DFT results

Calculations on Pt2GeSi in P4mm, tetragonal with RPBE yield a density of states within about 0.4 eV of the Fermi level of 0.185 states/eV per atom.
With PBEsol, we obtain for HfTa2C3 in Immm, orthorhombic (under -1.5% of biaxial strain in the (001) plane ({110} on the underlying cubic axes)) a density of states within about 0.4 eV of the Fermi level of 0.263 states/eV per atom.
Calculations on manganese diboride (MnB2) in P6/mmm, hexagonal with revPBE (remark: not the ground state) yield a density of states within about 0.4 eV of the Fermi level of 0.367 states/eV per atom, a spin polarisation near the Fermi level of 4.83 % and a largest spin moment on one atom of 2.020 μB. Experiment gives MnB2 (P6/mmm) an ordered moment of 2.6 μB (for Mn, 77 K).
With r2SCAN, we obtain for Pt substituting for Pd (11-fold site) in Pd5CdSe in P4/mmm (5% Pt) a density of states within about 0.4 eV of the Fermi level of 0.342 states/eV per atom.
Calculations on a Sb substitutional on Te (Sb_Te) (site 3 of 4) in MoSeTe in Pm, monoclinic (25% Sb) with r²SCAN+D3(BJ) yield a density of states within about 0.4 eV of the Fermi level of 0.406 states/eV per atom.
Calculations on a Sr substitutional on Eu (Sr_Eu) in europium hexaboride (EuB6) in Pm-3m, cubic (1 in 4) with PBEsol yield a density of states within about 0.4 eV of the Fermi level of 0.804 states/eV per atom, a spin polarisation near the Fermi level of 94.59 %, a net spin moment of the cell of 20.43 μB and a largest spin moment on one atom of 6.477 μB.
With PBE, we obtain for a neutral Ga vacancy (V_Ga) in CaGa2 in P6_3/mmc, hexagonal (24-atom cell) a density of states within about 0.4 eV of the Fermi level of 0.312 states/eV per atom.
With GFN1-xTB (tight binding), we obtain for GeSi7 in R3, rhombohedral a density of states within about 0.4 eV of the Fermi level of 0.218 states/eV per atom.
Calculations on TaSiC2 in P63mc with LDA yield a density of states within about 0.4 eV of the Fermi level of 0.352 states/eV per atom.
Calculations on TaNb3Al12 in Pmmm, orthorhombic with PBE yield a density of states within about 0.4 eV of the Fermi level of 0.162 states/eV per atom.
Calculations on neutral O at an interstitial site (O_i) in Hf2S3Te in P3m1, trigonal (24-atom cell) with PBE+D3(BJ) (remark: doubtful: the average over energy may be far from the value at the Fermi level itself, and can even change the other way) yield a density of states within about 0.4 eV of the Fermi level of 0.171 states/eV per atom.
Calculations on neutral antisite Ta on the Nb sublattice (Ta_Nb) in Ta2NbN3 in P-6, hexagonal (36-atom cell) with BLYP yield a density of states within about 0.4 eV of the Fermi level of 0.122 states/eV per atom.
Calculations on a neutral W vacancy (V_W) in TiWCS in P-6m2, hexagonal (32-atom cell) with PBEsol yield a density of states within about 0.4 eV of the Fermi level of 0.418 states/eV per atom.
With PBE, we obtain for a Se substitutional on S (Se_S) (4-fold site) in Chevrel-phase lanthanum molybdenum sulfide (1 in 16) (remark: doubtful) a density of states within about 0.4 eV of the Fermi level of 0.302 states/eV per atom.
Calculations on a Zn substitutional on Cu (Zn_Cu) in NiAs-type SnCu (1 in 16) with r2SCAN yield a density of states within about 0.4 eV of the Fermi level of 0.297 states/eV per atom.
Calculations on a neutral As vacancy (V_As) in ThCr2Si2-type BaRh2As2 (25-atom cell) with PBEsol yield a density of states within about 0.4 eV of the Fermi level of 0.545 states/eV per atom.